Simulation summary

| crystal | space group | system | theory | result |
|---|---|---|---|---|
| trigonal Sr9In3O2 | P-3, No. 147 | - | r2SCAN | a-axis length 7.484 angstrom; c-axis lattice parameter 9.162 angstrom |
| tetragonal TaCu2Al | P4mm, No. 99 | Cd-for-Al substitution (CdAl), substitution level 1/8 | r2SCAN | a-axis length 2.841 angstrom; c-axis lattice parameter 6.945 angstrom; mean dopant–neighbour distance over the 13 closest atoms 2.812 angstrom; volume change per atom 1.272 % |
| 1T-TaS2 | P-3m1 | Cr substituting for Ta, 25% Cr | r2SCAN+rVV10 | a-axis length 3.385 angstrom; c-axis lattice parameter 5.881 angstrom; mean dopant–neighbour distance over the 6 closest atoms 2.409 angstrom; volume change per atom -0.069 % |
| Bi2Te3-type indium(III) telluride | R-3m, No. 166 | Ta-for-In substitution (TaIn), substitution level 1/14 | r2SCAN+rVV10 | a-axis length 4.247 angstrom; c-axis lattice parameter 30.10 angstrom; mean dopant–neighbour distance over the 6 closest atoms 2.825 angstrom; volume change per atom 1.695 % |